Simulation summary

## CdGa2Te4 (space group P-42m)
DFT (PBEsol) results
remark: doubtful
static dielectric constant ε0: 14

## Ba4As2HBr (space group R-3m), (0001) in-plane biaxial strain of +3%, no out-of-plane cell relaxation
DFT (PBEsol) results
remark: doubtful
static dielectric constant ε0: 25